{"formula": "bismuth oxysulfide (Bi2O2S)", "sg": "I4/mmm, No. 139", "xc": "HSE06 hybrid DFT", "calculated band-gap energy [eV]": 1.6}
{"formula": "langasite-type Sr3Al3TaSi2O14", "xc": "GW (G₀W₀@r2SCAN)", "calculated band-gap energy [eV]": 7.5}
{"formula": "Rb2PBr5", "sg": "I4mm", "xc": "r2SCAN+rVV10", "calculated band-gap energy [eV]": 2.5}
{"formula": "perovskite potassium zinc fluoride", "xc": "GW (G₀W₀@r2SCAN)", "calculated band-gap energy [eV]": 8.4}
{"formula": "Pd2RhTe2 (palladium rhodium telluride)", "sg": "Ibam, No. 72", "xc": "HSE06 hybrid DFT", "calculated band-gap energy [eV]": 0.0}
{"formula": "Ba2AuBi intermetallic", "sg": "P4/mmm, No. 123", "xc": "HSE06 hybrid DFT", "calculated band-gap energy [eV]": 0.0}
{"formula": "KLa(NH2)4", "sg": "C2/c, No. 15", "xc": "HSE06 hybrid DFT", "calculated band-gap energy [eV]": 4.0}
{"formula": "Bi2NiRhO8", "sg": "P2/m", "xc": "HSE06 hybrid DFT", "calculated band-gap energy [eV]": 1.0}
{"formula": "Sr2H3F", "sg": "Pmc21", "xc": "r2SCAN meta-GGA", "calculated band-gap energy [eV]": 4.5}
{"formula": "hexagonal lithium antimonide", "sg": "P63/mmc, No. 194", "xc": "r2SCAN meta-GGA", "calculated band-gap energy [eV]": 0.9, "experiment": "band gap 1.0 eV (hexagonal, n-type photocathode)"}
{"formula": "ScAmO3 (scandium americium oxide)", "sg": "Pnma, No. 62", "xc": "HSE06 hybrid DFT", "calculated band-gap energy [eV]": 2.9}
{"formula": "FeTiF6", "sg": "Immm", "xc": "HSE06 hybrid DFT", "calculated band-gap energy [eV]": 2.1}